First-principles data

Ga9Mn2Y3 (Immm) | r2SCAN | mean Bader basin volume (Y) 16.0 Å³ | mean Bader basin volume (Mn) 14.8 Å³ | mean Bader basin volume (Ga) 19.4 Å³